When AlMe2(OiPr) adsorbed on β-Si3N4(0001) with 6.0 F and 6.0 NH per nm² (non-dissociative adsorption, θ = 0.67 nm⁻²) is calculated with r²SCAN+rVV10 (remark: not checked against measurements; counts from the monomer, though the vapour can be largely dimers; at best metastable, as a reacted form is lower in r2SCAN+rVV10), the adsorption energy (negative if bound) is -0.97 eV.

We ran r²SCAN+rVV10//rev-vdW-DF2 on H2 adsorbed on Hf/N-terminated HfN(100) (remark: the same calculation in rev-vdW-DF2 missed its lab check; the program warned about an electronic state) and found that its adsorption energy E_ads (negative = bound) is -0.22 eV.

We ran rev-vdW-DF2 on ZnMe2 adsorbed on TiN(111), with a full layer of NH in the places of the next N (non-dissociative adsorption, θ = 1.08 nm⁻²) (remark: not checked against measurements; an idealized termination) and found that its adsorption energy (negative if bound) is -0.35 eV.

We ran RPBE-D3//r²SCAN+rVV10 on AlCl3 adsorbed on Cl-terminated Ge(111), with one Cl on each top Ge atom (non-dissociative adsorption, θ = 0.80 nm⁻²) (remark: not checked against measurements; counts from the monomer, though the vapour can be largely dimers) and found that its adsorption energy (negative if bound) is -0.26 eV.

When SiMe2(NMe2)2 adsorbed on fluorinated monoclinic ZrO2(-111), with 18.0 F per nm² (non-dissociative adsorption, θ = 0.75 nm⁻²) is calculated with ωB97M-V//r²SCAN+rVV10 (remark: not checked against measurements; the surface is metastable, as it has a lower form; a bond of the surface opens), the adsorption energy (negative if bound) is -1.89 eV.

When adsorbed N2H4 on Ru(0001) (cyclopentadienyl precoverage 1.9 nm⁻²) (cell cross-section 1.59 nm^2) is calculated with optB88-vdW//rev-vdW-DF2 (remark: the same calculation in rev-vdW-DF2 missed its lab check on clean surfaces), the adsorption energy E_ads (negative = bound) is -1.23 eV.

When C2H4 adsorbate on NbSi2(10-12), Si-terminated is calculated with rev-vdW-DF2 (remark: this method missed its lab check), the adsorption energy E_ads (negative = bound) is -1.16 eV and the reaction energy of formation from gaseous CH4 and gaseous H2 is 1.20 eV.

We ran RPBE-D3//r²SCAN+rVV10 on W(NtBu)2(NMe2)2 adsorbed on α-cristobalite SiO2(101) with 4.9 single silanols per nm² (coverage 0.61 per nm², intact) (remark: the same calculation in r2SCAN+rVV10 missed its lab check) and found that its adsorption energy (negative if bound) is -1.02 eV.

When HfCp(NMe2)3 adsorbed on a free monolayer of WSe2 (non-dissociative adsorption, θ = 0.66 nm⁻²) is calculated with RPBE-D3//r²SCAN+rVV10 (remark: not checked against measurements), the adsorption energy (negative if bound) is -0.89 eV.

We ran r²SCAN+rVV10//rev-vdW-DF2 on Si2H6 adsorbed on Ni/Si-terminated NiSi(010) (axes b < a < c) (remark: the same calculation in rev-vdW-DF2 missed its lab check) and found that its adsorption energy E_ads (negative = bound) is -1.11 eV and its reaction energy of formation from gaseous SiH4 and gaseous H2 is -0.99 eV.

We ran rev-vdW-DF2 on the SiHF3/Ir(111) adsorption system (remark: this method missed its lab check) and found that its adsorption energy E_ads (negative = bound) is -0.22 eV and its E_f [HF(g)/SiH4(g)/H2(g) reference] is -4.13 eV.

When MeSO3H adsorbed on hydroxylated anatase TiO2(001), with 4.7 terminal OH per nm² (coverage 0.78 per nm², intact) is calculated with HSE06-D3//r²SCAN+rVV10 (remark: not checked against measurements; the real surface's reconstruction is left out; at best metastable, as a reacted form is lower in r2SCAN+rVV10), the adsorption energy (negative if bound) is -1.11 eV.